Calculated properties

DFT (r2SCAN) gives Pt8In2P in P4/mmm a spectral extent of optical hyperbolicity of 0.00 eV and a mean ε2 over 800–2500 nm (interband only, no Drude term) of 37. DFT (r2SCAN) gives VFeAu in I4mm a magnitude of the spin contribution to the vanadium magnetic moment in the presence of SOC of 1.76 μ_B, a magnitude of the spin contribution to the iron magnetic moment in the presence of SOC of 2.89 μ_B and a total spin moment (SOC included) of 0.74 μB per formula unit.